Simulation summary

trigonal Fe1 H8 Mg2 Sr1 in #164, (10-10) surface plane, slab thickness = 11.7 Å by MACE-MPA-0 (machine-learned potential) => E_surf 0.60 J m-2